[r²SCAN] Ba3Gd2O7 (I4/mmm): mean Bader charge (Ba) = 1.57 e, mean Bader charge (Gd) = 2.11 e, mean Bader charge (O) = -1.28 e
[r²SCAN] LaAgOS (P4bm): mean Bader charge (Ag) = 0.31 e, mean Bader charge (La) = 2.07 e, mean Bader charge (O) = -1.34 e, mean Bader charge (S) = -1.04 e